La$_{2}$Pd$_{3}$Ga$_{9}$ (space group C2/c) / DFT (r2SCAN) / number of electrons in occupied 4s states per Ga atom: 1.1 / barycentre of the filled part of the Ga 4s band referenced to the Fermi energy: -6.60 eV / number of electrons in occupied 4p states per Ga atom: 1.9 / barycentre of the filled part of the Ga 4p band referenced to the Fermi energy: -3.86 eV
C$_{22}$H$_{28}$MnN$_{6}$O$_{10}$S$_{2}$ (space group P$\bar{1}$) / r2SCAN+rVV10 / number of electrons in occupied 2p states per N atom: 3.3 / DOS-weighted average of E − E$_{VBM}$ over occupied N 2p states: -5.09 eV / number of electrons in occupied 1s states per H atom: 0.5 / DOS-weighted average of E − E$_{VBM}$ over occupied H 1s states: -7.64 eV / number of electrons in occupied 3d states per Mn atom: 5.2 / DOS-weighted average of E − E$_{VBM}$ over occupied Mn 3d states: -1.82 eV
Li$_{3}$CmSe$_{3}$ (space group R$\bar{3}$) / DFT (r2SCAN) / Cm 6d PDOS per atom integrated over occupied states: 1.9 / Cm 5f PDOS per atom integrated over occupied states: 7.2 / ε_5f − E$_{VBM}$ (Cm, occupied states): -2.41 eV / number of electrons in occupied 4p states per Se atom: 5.0 / DOS-weighted average of E − E$_{VBM}$ over occupied Se 4p states: -1.53 eV
TaRh$_{3}$Al$_{2}$ (space group P4/mmm) / DFT (r2SCAN) / number of electrons in occupied 5d states per Ta atom: 3.8 / barycentre of the filled part of the Ta 5d band referenced to the Fermi energy: -2.57 eV / number of electrons in occupied 4d states per Rh atom: 8.4 / barycentre of the filled part of the Rh 4d band referenced to the Fermi energy: -3.18 eV / number of electrons in occupied 3p states per Al atom: 2.1 / barycentre of the filled part of the Al 3p band referenced to the Fermi energy: -4.34 eV
CH$_{3}$NdO$_{7}$S (space group P4$_{3}$) / r2SCAN+rVV10 / number of electrons in occupied 5d states per Nd atom: 1.1 / DOS-weighted average of E − E$_{VBM}$ over occupied Nd 5d states: -3.90 eV / number of electrons in occupied 1s states per H atom: 0.5 / DOS-weighted average of E − E$_{VBM}$ over occupied H 1s states: -6.14 eV / number of electrons in occupied 2p states per C atom: 1.9 / DOS-weighted average of E − E$_{VBM}$ over occupied C 2p states: -5.89 eV
C$_{13}$H$_{11}$NSSe (space group P$\bar{1}$) / r2SCAN+rVV10 / number of electrons in occupied 4p states per Se atom: 3.9 / DOS-weighted average of E − E$_{VBM}$ over occupied Se 4p states: -2.29 eV / number of electrons in occupied 3p states per S atom: 3.8 / DOS-weighted average of E − E$_{VBM}$ over occupied S 3p states: -2.88 eV
C$_{18}$H$_{20}$N$_{8}$NiO$_{2}$ (space group P$\bar{1}$) / r2SCAN+rVV10 / number of electrons in occupied 3d states per Ni atom: 8.6 / DOS-weighted average of E − E$_{VBM}$ over occupied Ni 3d states: -1.42 eV / number of electrons in occupied 2p states per C atom: 2.6 / DOS-weighted average of E − E$_{VBM}$ over occupied C 2p states: -5.43 eV / number of electrons in occupied 2p states per O atom: 4.7 / DOS-weighted average of E − E$_{VBM}$ over occupied O 2p states: -4.28 eV
BaLaAuS$_{3}$ (space group Pnma) / r2SCAN+rVV10 / number of electrons in occupied 5p states per Ba atom: 6.0 / DOS-weighted average of E − E$_{VBM}$ over occupied Ba 5p states: -12.49 eV / number of electrons in occupied 5d states per La atom: 1.9 / number of electrons in occupied 4f states per La atom: 0.2 / DOS-weighted average of E − E$_{VBM}$ over occupied La 4f states: -1.36 eV / number of electrons in occupied 5d states per Au atom: 9.7
La$_{6}$ZnGa$_{5}$ (space group Immm) / DFT (r2SCAN) / number of electrons in occupied 4s states per Ga atom: 1.2 / barycentre of the filled part of the Ga 4s band referenced to the Fermi energy: -5.80 eV / number of electrons in occupied 4p states per Ga atom: 2.0 / barycentre of the filled part of the Ga 4p band referenced to the Fermi energy: -1.32 eV
FeInZrSe3 (space group Cmcm) / DFT (r2SCAN) / number of electrons in occupied 4p states per Se atom: 4.6 / barycentre of the filled part of the Se 4p band referenced to the Fermi energy: -3.81 eV
HfTiFe$_{2}$Ir$_{2}$Al$_{2}$ (space group P$\bar{4}$m2) / DFT (r2SCAN) / number of electrons in occupied 5d states per Ir atom: 8.0 / DOS-weighted average of E − E$_{VBM}$ over occupied Ir 5d states: -3.67 eV / number of electrons in occupied 3p states per Al atom: 2.4 / DOS-weighted average of E − E$_{VBM}$ over occupied Al 3p states: -3.76 eV
C$_{7}$H$_{6}$BFO$_{3}$ (space group P$\bar{1}$) / r2SCAN+rVV10 / number of electrons in occupied 2p states per C atom: 2.7 / DOS-weighted average of E − E$_{VBM}$ over occupied C 2p states: -4.39 eV / number of electrons in occupied 1s states per H atom: 0.6 / DOS-weighted average of E − E$_{VBM}$ over occupied H 1s states: -5.64 eV / number of electrons in occupied 2p states per B atom: 1.3 / DOS-weighted average of E − E$_{VBM}$ over occupied B 2p states: -4.34 eV
HgCd3S4 (space group Pmn21) / r2SCAN+rVV10 / number of electrons in occupied 5d states per Hg atom: 10 / DOS-weighted average of E − E$_{VBM}$ over occupied Hg 5d states: -6.09 eV / number of electrons in occupied 4d states per Cd atom: 10 / DOS-weighted average of E − E$_{VBM}$ over occupied Cd 4d states: -7.70 eV / number of electrons in occupied 3p states per S atom: 5.2 / DOS-weighted average of E − E$_{VBM}$ over occupied S 3p states: -2.18 eV
Zr2CuGe (space group P21/m) / DFT (r2SCAN) / number of electrons in occupied 4d states per Zr atom: 3.1 / barycentre of the filled part of the Zr 4d band referenced to the Fermi energy: -1.69 eV / number of electrons in occupied 3d states per Cu atom: 9.6 / barycentre of the filled part of the Cu 3d band referenced to the Fermi energy: -3.55 eV / number of electrons in occupied 4s states per Ge atom: 1.4 / barycentre of the filled part of the Ge 4s band referenced to the Fermi energy: -8.95 eV
Ca$_{5}$Po$_{4}$Se (space group Immm) / r2SCAN+rVV10 / number of electrons in occupied 6p states per Po atom: 5.4 / DOS-weighted average of E − E$_{VBM}$ over occupied Po 6p states: -1.80 eV / number of electrons in occupied 4p states per Se atom: 5.4 / DOS-weighted average of E − E$_{VBM}$ over occupied Se 4p states: -2.37 eV
hexagonal close-packed zinc / DFT (r2SCAN) / number of electrons in occupied 3d states per Zn atom: 10 / barycentre of the filled part of the Zn 3d band referenced to the Fermi energy: -7.98 eV
InBi$_{3}$ (space group C222) / r2SCAN+rVV10 / number of electrons in occupied 5s states per In atom: 1.4 / barycentre of the filled part of the In 5s band referenced to the Fermi energy: -4.93 eV / number of electrons in occupied 5p states per In atom: 1.8 / number of electrons in occupied 6s states per Bi atom: 1.8 / barycentre of the filled part of the Bi 6s band referenced to the Fermi energy: -10.84 eV / number of electrons in occupied 6p states per Bi atom: 3.1
BaAgAuGa$_{2}$ (space group Imm2) / DFT (r2SCAN) / number of electrons in occupied 5p states per Ba atom: 6.0 / barycentre of the filled part of the Ba 5p band referenced to the Fermi energy: -13.61 eV / number of electrons in occupied 4d states per Ag atom: 9.8 / barycentre of the filled part of the Ag 4d band referenced to the Fermi energy: -4.97 eV / number of electrons in occupied 5d states per Au atom: 9.7 / barycentre of the filled part of the Au 5d band referenced to the Fermi energy: -4.64 eV
Li2AgPS4 (space group Pmn21) / DFT (r2SCAN) / number of electrons in occupied 4d states per Ag atom: 9.9 / DOS-weighted average of E − E$_{VBM}$ over occupied Ag 4d states: -2.57 eV / number of electrons in occupied 3p states per P atom: 2.8 / number of electrons in occupied 3p states per S atom: 4.8 / DOS-weighted average of E − E$_{VBM}$ over occupied S 3p states: -2.40 eV
Sr6MgCu2 (space group Immm) / DFT (r2SCAN) / number of electrons in occupied 3d states per Cu atom: 9.9 / barycentre of the filled part of the Cu 3d band referenced to the Fermi energy: -2.76 eV
C8H17ClF2N3O2P (space group P-1) / r2SCAN+rVV10 / number of electrons in occupied 2p states per C atom: 2.8 / DOS-weighted average of E − E$_{VBM}$ over occupied C 2p states: -4.34 eV / number of electrons in occupied 1s states per H atom: 0.7 / DOS-weighted average of E − E$_{VBM}$ over occupied H 1s states: -4.90 eV / number of electrons in occupied 3p states per P atom: 1.4 / DOS-weighted average of E − E$_{VBM}$ over occupied P 3p states: -5.75 eV
BaAgTe2 (space group P4/nmm) / r2SCAN+rVV10 / number of electrons in occupied 4d states per Ag atom: 9.9 / barycentre of the filled part of the Ag 4d band referenced to the Fermi energy: -5.54 eV / number of electrons in occupied 5p states per Ba atom: 6.0 / barycentre of the filled part of the Ba 5p band referenced to the Fermi energy: -14.43 eV / number of electrons in occupied 5s states per Te atom: 1.9 / barycentre of the filled part of the Te 5s band referenced to the Fermi energy: -11.83 eV
NpSi (space group Pnma) / DFT (r2SCAN) / number of electrons in occupied 6d states per Np atom: 2.4 / barycentre of the filled part of the Np 6d band referenced to the Fermi energy: -2.53 eV / number of electrons in occupied 5f states per Np atom: 4.1 / barycentre of the filled part of the Np 5f band referenced to the Fermi energy: -1.02 eV / number of electrons in occupied 3p states per Si atom: 2.7 / barycentre of the filled part of the Si 3p band referenced to the Fermi energy: -3.09 eV
Ca3Pt8Bi (space group R3m) / DFT (r2SCAN) / number of electrons in occupied 5d states per Pt atom: 9.1 / barycentre of the filled part of the Pt 5d band referenced to the Fermi energy: -3.28 eV / number of electrons in occupied 6s states per Bi atom: 1.9 / barycentre of the filled part of the Bi 6s band referenced to the Fermi energy: -11.26 eV / number of electrons in occupied 6p states per Bi atom: 3.2 / barycentre of the filled part of the Bi 6p band referenced to the Fermi energy: -3.96 eV